DFT results

When a film of tetragonal AgTaF6 (001) on orthorhombic LaBO3 (101) is calculated with r2SCAN+rVV10 with HSE06 band edges, the valence band lineup (AgTaF6 measured from LaBO3) is -1.04 eV and the conduction band lineup (AgTaF6 measured from LaBO3) is -2.58 eV.